Simulation summary

Formula & Symmetry & System & Theory & Remark & Result \\
\hline
elementary step N$_{2}$H$_{4}$(ad) → NH$_{2}$NH(ad) + H(ad) on acac-modified Ru(10$\bar{1}$5) (ligand density 1.8 nm⁻²) & - & 1.69 nm² cell, acac: acetylacetonate & rev-vdW-DF2 & this method missed its lab check on clean surfaces' barriers & intrinsic activation energy of the surface step, from the adsorbed reactant 0.86 eV; E$_{TS}$ − E(separately adsorbed products) 1.01 eV \\
zinc-blende gallium arsenide & F$\bar{4}$3m & antisite As on the Ga sublattice next to a missing Ga atom, spin-polarized, total moment 0 μB at charge state -1 and 1 μB at charge state -2 & DD-r2SCAN & from an extrapolated curve; such barriers missed their lab check, and real ones can be far lower & height of the crossing point above the initial-state minimum in the configuration coordinate diagram, hole capture at q = -2 1.92 eV \\
amorphous SiO$_{2}$ with a surface OH density of 4.1 nm⁻² & - & reaction O-H* + O-B(OiPr)2* → (O)2B(OiPr)* + iPrOH (later ligand exchange; following O-H* + B(OiPr)3 → O-B(OiPr)2* + iPrOH; the grafted B is bonded to one O of the surface), A$_{cell}$ = 1.45 nm² & HSE06-D3(BJ)//r2SCAN+rVV10 & not checked against measurements; one patch of a glass that a learned potential made & reaction energy ΔE with the products at infinite separation 1.07 eV; E$_{rxn}$ to the separated products, at the best site found 1.08 eV; energy change to the adsorbed products, before desorption 0.67 eV; energy change on desorption of the product molecule (adsorbed → gas) 0.39 eV \\
4H-SiC & P63mc & Be on Si's site next to interstitial F, 4H polytype, charge 0, spin 1/2, on the hexagonal site of Si, about Cs symmetry, nucleus: Si with 4 C at 1.84 to 1.89 Å, 1.84 Å from the atom with the most spin & PBEsol on HSE06 geometries & the isotropic part lacks core polarization & A$_{iso}$(²⁹Si) 18.9 MHz; axial component b of the ²⁹Si hyperfine tensor (A∥ = a + 2b) 0.42 MHz \\
bare β-Si3N4(0001) & - & F atom (in F3Si; bonded to Si; one of 2 alike) of reacted SiF4 (split into F3Si (on N and Si) and F (on Si)), coverage 0.67 per nm² & r2SCAN ΔSCF on r2SCAN+rVV10 geometries & not checked against measurements; the surface is metastable, as it has a lower form; other products may be lower & F 1s core-electron binding energy shift (ΔCEBE) relative to F bound to Si in an isolated SiF$_{4}$ molecule -1.38 eV; initial-state contribution to the F 1s core-level shift relative to F bonded to Si in gas-phase SiF$_{4}$ 0.33 eV; screening contribution to the F 1s binding energy shift with respect to F bound to Si in gaseous SiF$_{4}$ -1.71 eV \\
gas-phase silylation TaH3Cp2 + Si2H6 → TaH2(SiH3)Cp2 + SiH4 & - & - & transition-state theory with Eckart tunneling on PBE0-D3(BJ)//ωB97X-D3(BJ) & not checked against measurements & log10 of the high-pressure-limit rate constant (cm³ molecule⁻¹ s⁻¹) at 100 °C -38.6; log10 of the high-pressure-limit rate constant (cm³ molecule⁻¹ s⁻¹) at 200 °C -33.6; log10 of the high-pressure-limit rate constant (cm³ molecule⁻¹ s⁻¹) at 300 °C -30.3; log10 of the high-pressure-limit rate constant (cm³ molecule⁻¹ s⁻¹) at 400 °C -27.9 \\
hydroxylated monoclinic HfO2(-111), with 2.3 terminal OH and 2.3 bridging OH per nm² & - & band of the antisymmetric Hf-O stretch of O bonded to four Hf (one mode per cell) at the reacting site before the step O-H* + O-Hf(OH)3* → (O)2Hf(OH)2* + H2O (earlier: HfCl4 binds at O-H and loses Cl as HCl, then H2O replaces the grafted group's Cl with OH, releasing HCl (three times)), 1.3 nm² cell & DFT-PBEsol & such values missed their lab check in r2SCAN+rVV10; less sure, as it couples to atoms that were held & harm. freq. 516 cm-1 \\
HfZrO$_{4}$ (HZO) & P$\bar{1}$ & W on the Hf site, atomically ordered alloy & DFT-r2SCAN & - & d$_{min}$(W–O), q = -4 2.09 Å; W off-site displacement, q = -4 0.66 Å \\
MeCpH adsorbed on Hf/N-terminated HfN(100) & - & MeCpH: 1-methylcyclopentadiene & detailed balance with unit sticking on r2SCAN+rVV10//rev-vdW-DF2 & the same calculation in rev-vdW-DF2 missed its lab check on binding energies & log10(k$_{des}$/s⁻¹) at 200 °C -4.9; log10(k$_{des}$/s⁻¹) at 300 °C -0.8; log10(k$_{des}$/s⁻¹) at 400 °C 2.0 \\
Al substituting for Si at the coincidence interface of tetragonal MoSi2(110) with bcc Ta(110) & - & one solute atom per 1.06 nm², matched at 3:7 surface cells, rotated by 24.7°, Ta strained by 1.4% and -3.1% & DFT-PBEsol & the same calculation in r2SCAN missed its lab check; an idealized interface, with no sites tried inside the Ta; the conductor would break within itself first & free-surface minus interface segregation energy per solute atom (Rice-Wang, negative = embrittling), with the solute on the MoSi$_{2}$ fracture surface -0.42 eV \\
α-Al$_{2}$O$_{3}$(0001) slab with a fluorinated surface holding 15.3 F per nm² & - & reaction Al(PEt3)2* + 3 F* → Al vacancy + AlF3(PEt3)2(g) at a top Al atom (originally bonded to 3 O and 3 F), 1.37 nm² slab cell & HSE06-D3(BJ)//r2SCAN+rVV10 & not checked against measurements; a state may be metastable & desorption energy of the etching product 2.85 eV \\
SiO$_{2}$/4H-SiC (polar faces) & - & C atom (bonded to 1 C at 1.69 Å and 3 Si at 1.91 to 1.96 Å; bonded to the added C; 6.4 Å into the 4H-SiC from the interface at the Si face (0001) of 4H-SiC) at C on Si's site (charge 0; 5.8 Å into the 4H-SiC from the interface at the Si face (0001) of 4H-SiC) in a stack & PBEsol ΔSCF on HSE06 geometries & atoms' shifts narrowly missed their lab check; one small model of the interface & C 1s core-level shift relative to the mean binding energy inside defect-free 4H-SiC 0.61 eV; initial-state part of ΔE$_{B}$(C 1s) w.r.t. the mean E$_{B}$ of interior sites in 4H-SiC with the defect absent 0.79 eV; screening contribution to the C 1s binding-energy shift, referenced to the average peak position inside the 4H-SiC without the defect -0.18 eV \\
p(2×1)-O/Mo(110) (0.5 ML, threefold hollow) & - & N atom (bonded to 2 C and Hf, and to Mo of the surface; one of 2 alike) of intact adsorbed Hf(NEtMe)4, areal coverage of 0.55 per square nanometer & PBEsol ΔSCF on r2SCAN+rVV10 geometries & not checked against measurements; at best metastable, as a reacted form is lower & core-level N 1s binding-energy shift (relative to N bonded to 2 C and Hf in gaseous Hf(NEtMe)4, after adding the adsorbate-free surface's work function) 0.08 eV \\
Ti/Ta(110), single adatom at a close-packed step & - & - & transition-state theory on r2SCAN+rVV10 with PBEsol's prefactor & this method missed its lab check on barriers; functionals disagree on its spin; the slab's magnetism may be an artefact & ledge-diffusion hop rate per path along the step bottom at 25 °C 2.3e+07 s⁻¹; ledge-diffusion hop rate per path along the step bottom at 100 °C 2.5e+08 s⁻¹; ledge-diffusion hop rate per path along the step bottom at 250 °C 3.7e+09 s⁻¹; ledge-diffusion hop rate per path along the step bottom at 400 °C 1.7e+10 s⁻¹ \\
an extra Sn atom in amorphous Zr2Al2O7 & - & mean over cells' lowest sites & HSE06 on r2SCAN geometries & not checked against measurements; a learned potential made the glass & (4+/2+) defect level above the top of the valence band 2.77 eV \\
interstitial copper within the layer of free-standing single-layer 1T-PtSe$_{2}$ & - & - & rev-vdW-DF2 & the same atoms are lower as another defect; such values missed their lab check & (+/0) defect level above the top of the valence band 0.11 eV; donor ionization energy (+/0) 1.20 eV; (+1/0) transition level referenced to vacuum -5.75 eV; acceptor ionization energy (0/-) 0.88 eV; (0/-) defect level below the bottom of the conduction band 0.43 eV; (0/-1) transition level referenced to vacuum -4.99 eV \\